When a (010)-oriented Al1 In4 P4 Sb1 surface [Imm2, no. 44] (slab thickness = 8.4 Å) is calculated with GGA-PBEsol, the surface energy per unit area is 0.63 J m⁻².

When a (110)-oriented Bi1 Ir1 Sc1 surface [F-43m, no. 216] (slab thickness = 11.3 Å) is calculated with GGA-PBEsol, the surface energy per unit area is 1.19 J m⁻².

We ran GGA-PBEsol on a (110)-oriented Rh4 Sc5 Zr1 surface [P4/mmm, no. 123] (slab thickness = 4.5 Å) and found that its surface energy per unit area is 1.55 J m⁻².

When the (0001) surface of Cs2CeCl6 (cesium hexachlorocerate(IV)) [P-3m1, no. 164] (slab thickness = 6.0 Å) is calculated with N12-SX (remark: doubtful: it includes the strain energy of another functional's geometry), the surface energy per unit area is 0.05 J m⁻².